Relaxed structures from a DFT study of interstitial Al in Al2O3 (R-3c)

They can include metastable forms and reference structures, such as a clean host or a free molecule. Learned potentials proposed many of the starting structures, and made any amorphous part.

A periodic cell (Al77O114, charge +1), relaxed in HSE06:
191
Lattice="4.7596 10.9917 -4.3321 7.1393 -9.6178 -4.3321 -11.8989 -1.374 -4.3321" pbc="T T T"
Al 0.075 0.003 -11.098
Al 0.054 -2.801 -10.573
Al -2.361 1.445 -10.573
Al 2.401 1.381 -10.589
Al -2.379 -1.376 -10.507
O -0.916 -4.196 -9.854
O -3.126 -2.882 -9.851
O -0.702 -1.269 -9.851
O -3.31 0.024 -9.851
O -0.668 1.302 -9.854
O -3.124 -5.398 -9.76
O 1.477 -0.01 -9.76
O 1.665 2.853 -9.75
O -0.924 4.122 -9.758
O 1.665 -2.864 -9.741
O 4.042 -1.26 -9.738
O 6.252 0.002 -9.725
O 4.043 1.26 -9.746
O -3.112 2.871 -9.741
O -3.111 5.376 -9.748
Al -4.765 -5.505 -8.889
Al 0.006 -5.506 -8.913
Al 2.39 -1.377 -8.889
Al 7.114 -1.428 -8.923
Al -4.762 2.756 -8.889
Al 0.006 2.755 -8.913
Al 4.755 2.758 -8.904
Al -2.392 6.855 -8.909
Al 9.52 -0.002 -8.628
Al -2.361 -4.162 -8.475
Al -4.801 0.002 -8.475
Al 0.025 0.033 -8.475
Al -4.75 -8.247 -8.421
Al 2.38 -4.13 -8.417
Al 4.757 0.007 -8.421
Al -2.373 4.123 -8.417
Al 2.377 4.099 -8.421
Al -4.734 8.247 -8.424
O -1.433 -2.821 -7.816
O -4.105 -1.473 -7.816
O -1.6 0.167 -7.816
O -3.817 -9.624 -7.606
O -6.415 -8.377 -7.593
O -1.65 -8.362 -7.578
O -4.031 -6.765 -7.58
O 0.724 -6.763 -7.579
O -6.212 -5.498 -7.587
O -1.455 -5.526 -7.6
O 3.307 -5.49 -7.578
O 0.753 -4.262 -7.575
O -4.009 -4.232 -7.577
O 5.486 -4.232 -7.578
O -6.445 -2.645 -7.575
O 3.108 -2.633 -7.587
O 7.848 -2.641 -7.614
Al -2.379 -1.376 -7.566
O 0.91 -1.358 -7.577
O 5.702 -1.37 -7.593
O -6.436 -0.1 -7.6
O 3.114 -0.112 -7.58
O -4.038 1.464 -7.577
O 0.754 1.5 -7.6
O 5.483 1.503 -7.606
O -6.22 2.75 -7.58
O 3.307 2.749 -7.578
O -1.446 2.78 -7.575
O 8.07 2.766 -7.614
O -4.033 4.005 -7.586
O 0.735 4.006 -7.579
O 5.486 4.017 -7.571
O -6.424 5.62 -7.593
O -1.658 5.606 -7.578
O 3.113 5.6 -7.565
O -3.838 6.864 -7.578
O -6.396 8.114 -7.614
O -1.661 8.127 -7.56
O -4.021 9.727 -7.571
O 10.345 -1.285 -7.515
O 7.996 -0.074 -7.515
O 10.219 1.354 -7.515
O 0.912 6.827 -7.507
Al 9.486 -2.816 -6.766
Al 7.099 1.435 -6.766
Al -7.134 -6.853 -6.738
Al -2.378 -6.874 -6.738
Al 2.362 -6.842 -6.725
Al -0.007 -2.764 -6.729
Al 4.742 -2.754 -6.738
Al -4.767 -2.735 -6.729
Al -7.141 1.373 -6.738
Al -2.362 1.373 -6.729
Al 2.382 1.374 -6.738
Al -4.746 5.481 -6.738
Al -0.016 5.463 -6.725
Al 4.765 5.493 -6.727
Al -2.383 9.613 -6.727
Al -4.755 -5.49 -6.252
Al -0.007 -5.491 -6.266
Al 4.762 -5.487 -6.259
Al -7.129 -1.372 -6.266
Al 2.372 -1.376 -6.252
Al -9.522 2.724 -6.257
Al -4.754 2.739 -6.252
Al -0.001 2.736 -6.266
Al 4.742 2.76 -6.257
Al -2.389 6.864 -6.259
Al 7.148 6.862 -6.259
Al 2.366 -9.586 -6.246
Al 7.068 -1.396 -6.241
Al 2.359 6.839 -6.246
O 6.345 0.141 -5.522
O 4.042 -9.717 -5.431
O 6.397 -8.165 -5.393
O 1.642 -8.121 -5.394
O -0.922 -6.866 -5.411
O 3.83 -6.843 -5.414
O -3.11 -5.635 -5.405
O 1.645 -5.606 -5.406
O 6.409 -5.621 -5.406
O -5.522 -4.029 -5.413
O -0.73 -4.012 -5.404
O 4.038 -4.011 -5.415
O 1.49 -2.77 -5.413
O 6.208 -2.759 -5.409
O -8.054 -2.745 -5.406
O -10.231 -1.485 -5.394
O -5.487 -1.485 -5.404
O 4.031 -1.49 -5.426
O -7.863 0.108 -5.411
O 1.675 0.122 -5.405
O -10.447 1.362 -5.414
O -5.703 1.387 -5.405
O -0.92 1.37 -5.404
O 3.836 1.386 -5.418
O -7.878 2.626 -5.418
O 1.647 2.632 -5.411
O -3.106 2.673 -5.413
O 6.409 2.655 -5.428
O -5.485 4.233 -5.426
O -0.728 4.224 -5.406
O 4.026 4.243 -5.414
O -3.305 5.5 -5.415
O 1.452 5.479 -5.394
O 6.209 5.502 -5.406
O -0.749 6.735 -5.414
O 4.012 6.785 -5.393
O 6.44 8.346 -5.414
O 1.635 8.356 -5.431
O 3.844 9.6 -5.431
Al -2.379 -1.376 -5.343
O -3.387 -2.881 -5.233
O -0.571 -1.495 -5.233
O -3.179 0.25 -5.233
Al 4.728 -8.196 -4.591
Al 2.399 -4.128 -4.577
Al -9.506 -0.003 -4.572
Al 4.75 -0.002 -4.581
Al -2.384 4.138 -4.577
Al 2.373 4.11 -4.572
Al 4.819 8.245 -4.591
Al -2.364 -4.201 -4.539
Al -4.834 0.024 -4.539
Al 0.06 0.05 -4.539
Al 2.364 -6.852 -4.092
Al 4.755 -2.746 -4.085
Al -7.155 1.386 -4.089
Al 2.4 1.38 -4.089
Al -0.008 5.47 -4.092
Al 4.754 5.487 -4.089
Al -4.79 -2.813 -4.045
Al 0.071 -2.745 -4.045
Al -2.418 1.431 -4.045
O -1.651 -2.845 -3.258
O -4.015 -1.272 -3.259
O -1.471 -0.011 -3.258
O 3.096 5.368 -3.274
O 3.114 -5.384 -3.246
O 0.931 -4.131 -3.227
O 3.113 -2.868 -3.246
O 0.771 -1.252 -3.175
O -6.224 -0.001 -3.233
O 3.302 0.005 -3.247
O -4.061 1.291 -3.175
O 0.733 1.267 -3.233
O -1.648 2.869 -3.227
O 3.105 2.86 -3.246
O 0.918 4.113 -3.238
Al -2.379 -1.376 -2.425
Al 2.415 -1.374 -2.393
Al 0 2.752 -2.395
Al 0.037 -0.005 -1.914

A periodic cell (Al77O114, net moment 1 μB), relaxed in HSE06:
191
Lattice="4.7596 10.9917 -4.3321 7.1393 -9.6178 -4.3321 -11.8989 -1.374 -4.3321" pbc="T T T"
Al 0.017 0 -11.085
Al 0.01 -2.75 -10.604
Al -2.36 1.377 -10.59
Al 2.384 1.38 -10.589
O 1.656 -2.842 -9.762
O -0.695 -1.268 -9.775
O -3.292 -0.022 -9.776
O 1.472 0 -9.754
O -0.711 1.258 -9.758
O -3.136 -5.354 -9.75
O -0.938 -4.1 -9.745
O -3.126 -2.826 -9.716
O 4.033 -1.27 -9.743
O 6.202 -0.019 -9.684
O 4.015 1.252 -9.72
O -3.128 2.826 -9.716
O 1.656 2.861 -9.746
O -0.934 4.081 -9.75
O -3.118 5.358 -9.744
Al -4.775 -5.499 -8.906
Al -0.02 -5.479 -8.908
Al -2.306 -1.362 -8.936
Al 2.385 -1.379 -8.914
Al 7.15 -1.402 -8.893
Al 0.011 2.734 -8.906
Al -4.805 2.804 -8.935
Al 4.732 2.752 -8.893
Al -2.384 6.843 -8.909
Al -4.759 -0.001 -8.664
Al -4.754 -8.245 -8.424
Al -2.397 -4.121 -8.421
Al 2.38 -4.119 -8.43
Al 0.043 0.003 -8.447
Al 4.748 -0.016 -8.404
Al 9.539 -0.004 -8.404
Al -2.371 4.106 -8.422
Al 2.378 4.126 -8.424
Al -4.762 8.241 -8.43
O -6.445 -2.663 -7.659
O -1.608 -0.13 -7.661
O -6.221 2.792 -7.66
O -3.829 -9.616 -7.585
O -6.409 -8.357 -7.572
O -1.655 -8.352 -7.577
O -4.028 -6.764 -7.58
O 0.723 -6.744 -7.566
O -6.224 -5.517 -7.591
O -1.466 -5.48 -7.571
O 3.3 -5.498 -7.585
O -4.042 -4.247 -7.585
O 0.726 -4.23 -7.589
O 5.487 -4.241 -7.586
O -1.67 -2.623 -7.579
O 3.11 -2.642 -7.597
O 7.868 -2.637 -7.572
O 0.935 -1.378 -7.592
O 5.682 -1.385 -7.569
O 10.446 -1.371 -7.573
O 3.111 -0.117 -7.573
O 7.873 -0.122 -7.584
O 0.751 1.489 -7.591
O 5.479 1.487 -7.584
O 10.258 1.49 -7.57
O -1.439 2.744 -7.586
O 3.304 2.748 -7.572
O 8.069 2.755 -7.584
O -4.031 3.987 -7.579
O 0.734 4.014 -7.58
O 5.48 4.015 -7.569
O -6.412 5.619 -7.592
O -1.66 5.59 -7.571
O 3.104 5.612 -7.585
O -3.838 6.864 -7.589
O 0.922 6.862 -7.577
O -6.406 8.134 -7.597
O -1.66 8.118 -7.564
O -4.027 9.727 -7.584
O -3.951 -1.282 -7.466
O -6.271 -0.058 -7.465
O -4.051 1.342 -7.468
Al 4.753 -2.763 -6.753
Al 7.14 1.373 -6.843
Al 4.752 5.508 -6.753
Al -7.147 -6.873 -6.738
Al -2.374 -6.868 -6.739
Al 2.38 -6.843 -6.712
Al -4.843 -2.855 -6.731
Al 0.028 -2.759 -6.744
Al 9.522 -2.74 -6.738
Al -2.242 1.354 -6.734
Al 2.387 1.367 -6.737
Al -7.188 1.501 -6.733
Al -4.764 5.524 -6.744
Al -0.004 5.498 -6.738
Al -2.403 9.602 -6.711
Al -4.754 -5.561 -6.253
Al -0.008 -5.494 -6.257
Al 4.764 -5.503 -6.257
Al 2.374 -1.382 -6.271
Al 7.133 -1.393 -6.257
Al -4.754 0.006 -6.264
Al -9.577 2.776 -6.253
Al 0.055 2.784 -6.253
Al 4.748 2.763 -6.257
Al -2.377 6.86 -6.257
Al 2.373 6.869 -6.257
Al 7.137 6.878 -6.271
Al -7.231 -1.421 -6.235
Al -2.292 -1.433 -6.237
Al -4.752 2.854 -6.236
Al 2.381 -9.618 -6.001
O -5.668 -1.804 -5.481
O -2.744 0.114 -5.488
O -5.864 1.688 -5.486
O 4.055 -9.735 -5.352
O 1.643 -8.11 -5.352
O 6.413 -8.131 -5.411
O -0.924 -6.87 -5.411
O 3.837 -6.852 -5.388
O -3.103 -5.62 -5.415
O 1.645 -5.606 -5.412
O 6.411 -5.612 -5.414
O -5.485 -4.145 -5.398
O -0.733 -4.008 -5.421
O 4.026 -4.023 -5.422
O -8.114 -2.795 -5.422
O -3.315 -2.75 -5.407
O 1.472 -2.762 -5.43
O 6.207 -2.761 -5.425
O -10.242 -1.483 -5.421
O -0.661 -1.508 -5.422
O 4.011 -1.512 -5.442
O -7.861 0.125 -5.407
O 1.679 0.115 -5.413
O 6.388 0.114 -5.444
O -10.453 1.375 -5.415
O -0.808 1.442 -5.4
O 3.877 1.372 -5.384
O -3.099 2.624 -5.407
O 1.693 2.645 -5.417
O -7.983 2.7 -5.4
O 6.425 2.654 -5.443
O -0.72 4.242 -5.415
O 4.026 4.249 -5.425
O -5.502 4.303 -5.422
O -3.301 5.489 -5.421
O 1.455 5.497 -5.414
O 6.206 5.526 -5.442
O -0.727 6.755 -5.411
O 4.024 6.768 -5.422
O 1.668 8.345 -5.388
O 6.393 8.349 -5.43
O 3.844 9.621 -5.412
Al 4.778 -8.222 -4.561
Al -2.384 -4.128 -4.572
Al 2.374 -4.124 -4.582
Al 4.734 -0.07 -4.603
Al -9.52 0.006 -4.572
Al 0.025 0.009 -4.577
Al -2.372 4.119 -4.572
Al 2.387 4.137 -4.573
Al 4.762 8.249 -4.582
Al 2.373 -6.852 -4.072
Al -4.779 -2.787 -4.102
Al 4.743 -2.786 -4.114
Al 0.005 -2.75 -4.098
Al -4.761 -0.004 -4.082
Al -7.16 1.409 -4.103
Al -2.339 1.374 -4.103
Al 2.391 1.388 -4.089
Al -0.002 5.491 -4.092
Al 4.737 5.53 -4.115
O 0.919 -4.12 -3.265
O -1.65 -2.857 -3.252
O 3.1 -2.868 -3.259
O 0.735 -1.261 -3.257
O 3.104 2.876 -3.253
O 3.095 5.4 -3.259
O 3.104 -5.383 -3.24
O -1.442 -0.003 -3.234
O 3.325 0.01 -3.247
O 0.749 1.261 -3.239
O -1.645 2.861 -3.245
O 0.917 4.123 -3.248
O -4.052 -1.332 -3.109
O -6.265 0.051 -3.11
O -3.962 1.275 -3.109
Al -2.355 -1.388 -2.38
Al 2.359 -1.393 -2.412
Al 0 2.742 -2.407
Al 0.007 0.006 -1.925

A periodic cell (Al77O114, charge -1), relaxed in HSE06:
191
Lattice="4.7596 10.9917 -4.3321 7.1393 -9.6178 -4.3321 -11.8989 -1.374 -4.3321" pbc="T T T"
Al 0.063 0.001 -11.144
Al 0.054 -2.806 -10.633
Al -2.358 1.446 -10.633
Al 2.399 1.383 -10.592
O -3.18 -3.019 -9.954
O -0.555 -1.247 -9.954
O -3.403 0.139 -9.954
O -3.114 -5.438 -9.76
O -0.909 -4.178 -9.841
O 1.672 -2.877 -9.763
Al -2.378 -1.376 -9.809
O 1.506 0.019 -9.76
O 6.224 -0.001 -9.751
O -0.687 1.299 -9.842
O 4.039 1.264 -9.752
O -3.105 2.883 -9.763
O 1.66 2.862 -9.76
O -0.92 4.127 -9.762
O -3.112 5.383 -9.756
O 4.028 -1.26 -9.749
Al -4.758 -5.49 -8.907
Al 0.003 -5.497 -8.91
Al 2.374 -1.378 -8.908
Al 7.129 -1.403 -8.928
Al -4.753 2.742 -8.907
Al -0.002 2.748 -8.91
Al 4.755 2.756 -8.908
Al -2.393 6.856 -8.911
Al -2.362 -4.156 -8.478
Al -4.796 0.001 -8.478
Al 0.021 0.029 -8.478
Al 9.52 -0.002 -8.478
Al -4.752 -8.236 -8.434
Al 2.382 -4.132 -8.428
Al 4.749 -0.001 -8.434
Al -2.373 4.125 -8.428
Al 2.374 4.101 -8.428
Al -4.73 8.243 -8.443
O 7.838 -2.669 -7.666
O 8.05 2.789 -7.666
O -6.367 8.119 -7.667
O -3.814 -9.611 -7.615
O -1.648 -8.365 -7.583
O -6.412 -8.34 -7.608
O -4.033 -6.764 -7.582
O 0.733 -6.771 -7.585
O -1.447 -5.567 -7.611
O -6.217 -5.497 -7.597
O 3.31 -5.491 -7.587
O 0.78 -4.281 -7.564
O -4.031 -4.236 -7.587
O 5.481 -4.234 -7.589
O -1.446 -2.994 -7.587
O -6.475 -2.659 -7.565
O 3.109 -2.639 -7.597
O -4.248 -1.377 -7.591
Al -2.379 -1.375 -7.59
O 0.924 -1.376 -7.588
O 5.669 -1.386 -7.608
O 10.431 -1.368 -7.601
O -6.475 -0.087 -7.611
O 3.115 -0.114 -7.582
O 7.881 -0.108 -7.601
O -1.444 0.243 -7.588
O -4.031 1.485 -7.587
O 0.785 1.527 -7.611
O 5.471 1.499 -7.615
O 10.247 1.47 -7.601
O -6.219 2.751 -7.582
O -1.442 2.813 -7.564
O 3.309 2.752 -7.583
O -4.029 4.009 -7.597
O 0.737 4.017 -7.585
O 5.482 4.02 -7.585
O -6.394 5.599 -7.608
O -1.66 5.609 -7.587
O 3.104 5.591 -7.564
O -3.833 6.861 -7.589
O -1.669 8.121 -7.557
O -4.016 9.728 -7.585
O 0.908 6.829 -7.504
Al 9.491 -2.805 -6.812
Al 7.106 1.425 -6.812
Al -2.379 -6.879 -6.746
Al -7.135 -6.848 -6.746
Al 2.367 -6.843 -6.731
Al -4.794 -2.75 -6.697
Al 0.019 -2.78 -6.696
Al 4.738 -2.758 -6.746
Al -7.145 1.376 -6.746
Al -2.362 1.403 -6.696
Al 2.387 1.376 -6.746
Al -4.74 5.479 -6.746
Al -0.018 5.468 -6.731
Al 4.76 5.489 -6.735
Al -2.383 9.618 -6.735
Al -4.752 -5.492 -6.266
Al -0.011 -5.496 -6.268
Al 4.766 -5.49 -6.263
Al -7.131 -1.366 -6.269
Al 2.373 -1.373 -6.266
Al 7.065 -1.394 -6.301
Al -9.518 2.725 -6.26
Al -4.758 2.738 -6.266
Al 0.005 2.735 -6.268
Al 4.741 2.757 -6.26
Al -2.388 6.869 -6.264
Al 7.144 6.86 -6.263
Al 2.372 -9.59 -6.243
Al 2.359 6.846 -6.243
O 6.357 0.126 -5.51
O 4.032 -9.731 -5.419
O 1.634 -8.12 -5.407
O 6.409 -8.14 -5.419
O -0.923 -6.874 -5.414
O 3.84 -6.845 -5.429
O -3.106 -5.629 -5.414
O 1.651 -5.61 -5.411
O 6.416 -5.608 -5.417
O -5.528 -4.039 -5.415
O 4.033 -4.015 -5.424
O 1.502 -2.771 -5.415
O 6.194 -2.759 -5.431
O -8.061 -2.749 -5.411
O -10.226 -1.479 -5.407
O 4.024 -1.489 -5.43
Al -2.38 -1.375 -5.371
O -7.869 0.113 -5.414
O 1.668 0.122 -5.414
O -10.441 1.364 -5.42
O -5.7 1.381 -5.414
O 3.831 1.377 -5.428
O -7.868 2.626 -5.428
O 1.655 2.635 -5.414
O -3.111 2.684 -5.415
O 6.369 2.666 -5.428
O -5.482 4.227 -5.429
O -0.727 4.232 -5.411
O 4.024 4.237 -5.42
O -3.299 5.498 -5.424
O 1.455 5.472 -5.407
O 6.216 5.49 -5.417
O -0.752 6.745 -5.429
O 4.028 6.762 -5.419
O 6.433 8.339 -5.429
O 1.651 8.354 -5.419
O 3.838 9.616 -5.419
O -0.691 -4.049 -5.332
O -5.538 -1.501 -5.333
O -0.908 1.423 -5.332
O -3.401 -2.887 -5.218
O -0.559 -1.505 -5.218
O -3.177 0.266 -5.218
Al 4.742 -8.223 -4.596
Al 2.398 -4.129 -4.578
Al -9.508 -0.002 -4.576
Al 4.759 -0.005 -4.578
Al -2.383 4.138 -4.578
Al 2.374 4.111 -4.576
Al 4.789 8.247 -4.596
Al -2.359 -4.196 -4.538
Al -4.832 0.018 -4.538
Al 0.054 0.052 -4.538
Al 2.365 -6.847 -4.111
Al 4.753 -2.747 -4.096
Al -7.152 1.388 -4.096
Al 2.401 1.377 -4.096
Al -0.013 5.469 -4.111
Al 4.765 5.484 -4.102
Al -4.791 -2.799 -4.027
Al 0.06 -2.753 -4.027
Al -2.406 1.426 -4.027
O 3.114 -5.38 -3.257
O 3.111 -2.871 -3.255
O 3.291 0.001 -3.253
O 3.101 2.86 -3.251
O 0.916 4.108 -3.253
O 3.105 5.359 -3.282
O 0.94 -4.135 -3.224
O -1.653 -2.849 -3.237
O -4.018 -1.268 -3.237
O 0.77 -1.257 -3.172
O -6.227 0.011 -3.232
O -1.467 -0.01 -3.237
O -4.056 1.293 -3.171
O 0.745 1.263 -3.232
O -1.649 2.879 -3.224
Al -2.379 -1.376 -2.362
Al 2.412 -1.378 -2.399
Al 0.005 2.749 -2.403
Al 0.03 -0.009 -1.911

A periodic cell (Al77O114, net moment 1 μB), relaxed in HSE06:
191
Lattice="4.7596 10.9917 -4.3321 7.1393 -9.6178 -4.3321 -11.8989 -1.374 -4.3321" pbc="T T T"
Al -0.01 0 -11.089
Al -0.008 -2.738 -10.59
Al -2.379 1.37 -10.593
Al 2.37 1.378 -10.594
O -3.322 -0.015 -9.86
O -0.927 -4.111 -9.751
O 1.651 -2.85 -9.757
O -0.733 -1.255 -9.771
O 4.033 -1.262 -9.754
O 1.462 -0.005 -9.759
O 6.211 0.003 -9.753
O -0.717 1.276 -9.769
O 4.019 1.258 -9.754
O 1.655 2.865 -9.751
O -3.119 -5.359 -9.743
O -3.125 -2.833 -9.727
O -3.098 2.86 -9.734
O -0.915 4.119 -9.748
O -3.099 5.385 -9.749
Al -4.758 -5.49 -8.897
Al -0.005 -5.479 -8.904
Al 2.39 -1.379 -8.918
Al 7.137 -1.372 -8.911
Al -2.412 -1.305 -8.922
Al 4.758 2.745 -8.934
Al -4.722 2.77 -8.863
Al 0.02 2.754 -8.913
Al -2.386 6.879 -8.905
Al -5.313 0.021 -8.677
Al 0.031 -0.006 -8.462
Al -4.765 -8.239 -8.419
Al -2.37 -4.097 -8.409
Al 2.399 -4.129 -8.431
Al 4.76 -0.004 -8.429
Al 9.523 0.001 -8.435
Al -2.365 4.145 -8.415
Al 2.395 4.127 -8.43
Al -4.77 8.248 -8.427
O -6.844 -0.113 -7.689
O -1.593 -0.089 -7.655
O -3.843 -9.616 -7.585
O -6.414 -8.353 -7.582
O -1.677 -8.347 -7.575
O -4.03 -6.761 -7.576
O 0.713 -6.747 -7.565
O -6.215 -5.504 -7.578
O -1.457 -5.487 -7.576
O 3.31 -5.488 -7.565
O -4.03 -4.254 -7.568
O 0.761 -4.256 -7.584
O 5.499 -4.231 -7.573
O -1.525 -2.69 -7.57
O -6.439 -2.639 -7.604
O 3.112 -2.646 -7.596
O 7.87 -2.624 -7.571
O 0.948 -1.382 -7.596
O 5.673 -1.39 -7.598
O 10.432 -1.368 -7.585
O 3.114 -0.123 -7.596
O 7.855 -0.121 -7.61
O 0.755 1.495 -7.605
O 5.492 1.497 -7.619
O 10.252 1.493 -7.612
O -6.179 2.732 -7.593
O 3.299 2.745 -7.602
O -1.352 2.83 -7.578
O 8.063 2.767 -7.62
O 0.777 4.042 -7.567
O 5.47 4.024 -7.612
O -4.024 4.096 -7.58
O -6.419 5.614 -7.578
O -1.641 5.622 -7.574
O 3.118 5.607 -7.574
O -3.836 6.89 -7.582
O 0.929 6.863 -7.552
O -6.417 8.131 -7.59
O -1.654 8.126 -7.569
O -4.044 9.731 -7.583
O -3.612 -1.589 -7.42
O -3.749 1.747 -7.411
Al -4.2 0.06 -6.771
Al 2.379 1.357 -6.756
Al 7.172 1.387 -6.834
Al -7.136 -6.875 -6.733
Al -2.383 -6.859 -6.737
Al 2.38 -6.865 -6.748
Al -4.787 -2.81 -6.705
Al 0.084 -2.788 -6.746
Al 4.752 -2.76 -6.746
Al 9.521 -2.735 -6.729
Al -7.191 1.418 -6.72
Al -2.1 1.45 -6.721
Al -4.766 5.538 -6.742
Al 0.008 5.512 -6.725
Al 4.767 5.5 -6.735
Al -2.405 9.607 -6.734
Al -4.751 -5.521 -6.253
Al 0.002 -5.503 -6.254
Al -7.229 -1.388 -6.288
Al 2.361 -1.384 -6.284
Al 7.123 -1.381 -6.265
Al -9.556 2.773 -6.252
Al 0.095 2.825 -6.251
Al 4.708 2.771 -6.319
Al -2.372 6.869 -6.257
Al 7.146 6.855 -6.252
Al 2.381 -9.617 -6.231
Al 4.767 -5.506 -6.244
Al -2.221 -1.551 -6.225
Al -4.685 2.82 -6.196
Al 2.387 6.875 -6.243
O -2.79 0.1 -5.535
O 6.259 0.081 -5.5
O 3.794 1.36 -5.478
O 6.363 2.716 -5.509
O 4.03 -9.727 -5.425
O 1.649 -8.13 -5.429
O 6.409 -8.13 -5.415
O -0.924 -6.873 -5.423
O 3.835 -6.876 -5.426
O -3.099 -5.615 -5.408
O 1.656 -5.612 -5.414
O 6.412 -5.603 -5.399
O -5.484 -4.055 -5.407
O -0.71 -4.027 -5.394
O 4.039 -4.029 -5.408
O -8.101 -2.765 -5.423
O 1.485 -2.773 -5.423
O 6.207 -2.747 -5.412
O -5.611 -1.608 -5.39
O -10.27 -1.494 -5.404
O -0.638 -1.515 -5.403
O 3.984 -1.544 -5.44
O -7.902 0.119 -5.404
O 1.647 0.109 -5.436
O -10.456 1.38 -5.409
O -5.79 1.514 -5.373
O -0.795 1.452 -5.404
O -7.927 2.675 -5.407
O 1.688 2.661 -5.407
O 4.03 4.24 -5.418
O -5.483 4.264 -5.409
O -0.701 4.265 -5.402
O -3.289 5.507 -5.404
O 1.469 5.513 -5.394
O 6.226 5.494 -5.408
O -0.723 6.767 -5.41
O 4.037 6.758 -5.413
O 6.397 8.339 -5.415
O 1.648 8.363 -5.422
O 3.828 9.618 -5.42
O -3.283 -2.79 -5.331
O -3.048 2.67 -5.31
Al 4.763 -8.237 -4.579
Al 2.39 -4.135 -4.568
Al 4.571 -0.086 -4.6
Al -9.544 -0.003 -4.572
Al 0.023 0.008 -4.566
Al 2.392 4.146 -4.555
Al 4.752 8.243 -4.571
Al -2.364 -4.15 -4.54
Al -4.944 -0.014 -4.476
Al -2.345 4.15 -4.538
Al 2.372 -6.86 -4.105
Al -4.755 -2.776 -4.074
Al 0.01 -2.765 -4.085
Al 4.756 -2.781 -4.089
Al -7.202 1.422 -4.084
Al -2.377 1.396 -4.082
Al 2.368 1.396 -4.086
Al 0.012 5.512 -4.082
Al 4.776 5.496 -4.091
O -4.061 -1.254 -3.254
O 3.171 -0.089 -3.281
O -1.461 0.009 -3.263
O -4.049 1.245 -3.265
O 3.112 -5.396 -3.244
O 0.931 -4.129 -3.245
O -1.643 -2.862 -3.237
O 3.105 -2.886 -3.246
O 0.701 -1.276 -3.238
O -6.279 0.019 -3.228
O 0.731 1.262 -3.238
O -1.633 2.865 -3.216
O 3.061 2.9 -3.237
O 0.91 4.143 -3.234
O 3.116 5.401 -3.247
Al -2.385 -1.372 -2.42
Al 2.327 -1.423 -2.399
Al 0.005 2.75 -2.395
Al -0.008 0.002 -1.922
